Computed values

YGaAl2N4 (space group Pmmm); AM05; calculated smallest direct gap 1.974 eV